{"formula": "ordered CdSe0.2Te0.8", "sg": "I-4m2", "case": "(100) facet, thickness t = 9.1 Å", "xc": "LDA", "electron affinity [eV]": 4.3}
{"formula": "AlPSiS", "sg": "P3m1", "case": "nanosheet, 1 ML", "xc": "r2SCAN+D3(BJ)", "remark": "doubtful", "electron affinity [eV]": 4.3}
{"formula": "LaAuAsH", "sg": "P3m1", "case": "(11-20) facet, thickness t = 13.0 Å", "xc": "HSE", "electron affinity [eV]": 3.8}
{"formula": "Ta2Cr2O11", "sg": "R-3m", "case": "nanosheet, 1 ML", "xc": "r2SCAN+D3(BJ)", "electron affinity [eV]": 6.5}
{"formula": "MgPb2S2Se", "sg": "P-3m1", "case": "(10-10) facet, thickness t = 14.0 Å", "xc": "HISS", "electron affinity [eV]": 3.9}
{"formula": "GeS2", "sg": "Fdd2", "case": "(010) facet, thickness t = 15.0 Å", "xc": "r²SCAN", "electron affinity [eV]": 4.5}
{"formula": "CuInO3", "sg": "R3m", "case": "(11-20) facet, thickness t = 8.5 Å", "xc": "r²SCAN", "remark": "doubtful: the cells may differ in a second way, such as a distortion that only some of them made, so their differences needn't come from the stated change", "electron affinity [eV]": 5.7}
{"formula": "Bi3InTe6", "sg": "Cmc21", "case": "(010) surface, 7.6 Å film", "xc": "SCAN+rVV10", "electron affinity [eV]": 4.4}
{"formula": "SrMg2O3", "sg": "Immm", "case": "(010) facet, thickness t = 8.3 Å", "xc": "MVS", "electron affinity [eV]": 1.0}
{"formula": "NiSi2P3", "sg": "Imm2", "case": "(100) surface, 7.0 Å film", "xc": "r²SCAN", "electron affinity [eV]": 5.4}
{"formula": "Ca2ZrO4", "sg": "Pbam", "case": "(100) surface, 14.2 Å film", "xc": "rVV10", "electron affinity [eV]": 3.5}
{"formula": "Mo3S2SeTe3", "sg": "Cm", "case": "sheet, 2 layers", "xc": "LDA", "remark": "doubtful", "electron affinity [eV]": 4.7}
{"formula": "Tl2ZrF6", "sg": "P-3m1", "case": "(10-10) facet, thickness t = 10.5 Å", "xc": "HSE", "electron affinity [eV]": 1.7}
{"formula": "ordered Mg0.5Zn0.5O", "sg": "P-4m2", "case": "(100) facet, thickness t = 8.1 Å", "xc": "HISS", "electron affinity [eV]": 2.7}
{"formula": "Cs2ThI6", "sg": "P-3m1", "case": "(0001) facet, thickness t = 20.5 Å", "xc": "GGA-PBEsol", "electron affinity [eV]": 2.7}
{"formula": "MgCd2S2Te", "sg": "P3m1", "case": "(11-20) facet, thickness t = 4.2 Å", "xc": "HISS+SOC", "electron affinity [eV]": 3.1}